Simulation summary

formula & symmetry & system & theory & remark & overall reaction energy per atom removed [eV] \\
\hline
MnCl2(10-14) & - & reaction Mn* + 2 Cl* + 2 SMe2(g) → Mn vacancy + MnCl2(SMe2)2(g) at a top Mn atom (originally bonded to 5 Cl), 1.58 nm² cell & ωB97M-V//r2SCAN+rVV10 & not checked against measurements & 1.25 \\
bulk NiCl$_{2}$ crystal & R-3m & etch reaction NiCl2(s) + 2 Hacnac(g) → Ni(acnac)2(g) + 2 HCl(g) (acnac = 4-iminopent-2-en-2-olate) & r2SCAN+rVV10 & - & 1.57 \\
bulk CaF$_{2}$ crystal & Fm-3m & etch reaction CaF2(s) + TMEDA(g) → CaF2(TMEDA)(g) (TMEDA = tetramethylethylenediamine) & HSE06-D3(BJ)//r2SCAN+rVV10 & only r2SCAN+rVV10 has a lab check's verdict & 2.83 \\
bulk PdCl2 & Pnnm & etch reaction PdCl2(s) + 2 PEt3(g) → PdCl2(PEt3)2(g) & r2SCAN+rVV10 & - & -2.42 \\
(01-12) facet of InF$_{3}$ & - & reaction In* + 3 F* + en(g) → In vacancy + InF3(en)(g) (en = ethylenediamine) at a top In atom (originally bonded to 6 F), A = 1.17 nm² per surface cell & RPBE//r2SCAN+rVV10 & not checked against measurements & 1.78 \\
fluorinated α-Al2O3(0001), with 10.2 F per nm² & - & reaction Al* + 3 F* + DME(g) → Al vacancy + AlF3(DME)(g) (DME = 1,2-dimethoxyethane) at a top Al atom (originally bonded to 3 F and 3 O), in a rebuilt form of the surface, 1.37 nm² cell & HSE06-D3(BJ)//r2SCAN+rVV10 & not checked against measurements; the surface has many rebuilt forms, and lower ones may exist & 2.99 \\
SnF4(001) & - & reaction Sn* + 4 F* + Hdmae(g) → Sn vacancy + SnF3(dmae)(g) + HF(g) (dmae = 2-dimethylaminoethoxide) at a top Sn atom (originally bonded to 6 F), 1.65 nm² cell & rev-vdW-DF2//r2SCAN+rVV10 & r2SCAN+rVV10 missed its lab check on which materials etch & 2.50 \\
(111) facet of BaF$_{2}$ & - & reaction Ba* + 2 F* + 2 Si(CH3)3(OCH3)(g) → Ba vacancy + Ba(OCH3)2(g) + 2 SiF(CH3)3(g) at a top Ba atom (originally bonded to 7 F), A = 1.48 nm² per surface cell & r2SCAN+rVV10 & this method missed its lab check on which materials etch & 6.42 \\
bulk LaCl$_{3}$ crystal & P63/m & etch reaction LaCl3(s) + en(g) → LaCl3(en)(g) (en = ethylenediamine) & HSE06-D3(BJ)//r2SCAN+rVV10 & only r2SCAN+rVV10 has a lab check's verdict & 1.54 \\
amorphous ZrF$_{4}$ model & - & reaction Zr* + 4 F* + 3 Hacac(g) → Zr vacancy + ZrF(acac)3(g) + 3 HF(g) at a top Zr atom (originally bonded to 6 F), A = 1.39 nm² per surface cell & rev-vdW-DF2//r2SCAN+rVV10 & r2SCAN+rVV10 missed its lab check on which materials etch; one site of one small amorphous model & 2.49 \\
bulk CuCl crystal & F-43m & etch reaction CuCl(s) + Hdmae(g) → Cu(dmae)(g) + HCl(g) (dmae = 2-dimethylaminoethoxide) & rev-vdW-DF2//r2SCAN+rVV10 & only r2SCAN+rVV10 has a lab check's verdict & 2.98 \\
(10-14) facet of CoCl$_{2}$ & - & reaction Co* + 2 Cl* + Hdmae(g) → Co vacancy + CoCl(dmae)(g) + HCl(g) (dmae = 2-dimethylaminoethoxide) at a top Co atom (originally bonded to 5 Cl), A = 1.49 nm² per surface cell & rev-vdW-DF2//r2SCAN+rVV10 & r2SCAN+rVV10 missed its lab check on which materials etch; its electronic state is in doubt & 1.98 \\